At the r2SCAN meta-GGA level, substitutional Au on the Ir site (next to 12 Ir) in Ir7Cr (space group Fm-3m) (1 in 28) (remark: doubtful) shows a total spin magnetic moment of the cell of 8.13 μB.
According to r²SCAN+D3(BJ), titanium tritelluride (space group P21/m) has an average volume per atom of 27.1 Å³ per atom.